* Mg$_6$SiSnGe in Imm2, no. 44: PBEsol mean distance from Sn to its 8 nearest neighbours 2.871 Å